First-principles data

r²SCAN ΔSCF gives Cd on Te's site in zinc-blende CdTe (F-43m) (charge +2, atom: Cd with 4 Cd at 3.32 to 3.44 Å, part of the defect) (remark: such values missed their lab check, which had only other elements) a Cd 3d core-level shift relative to the perfect crystal of 1.25 eV, a Cd 3d BE shift due to initial-state effects, relative to the perfect lattice of 0.91 eV and a ΔEB(Cd 3d) due to final-state effects (vs. the pristine host) of 0.34 eV.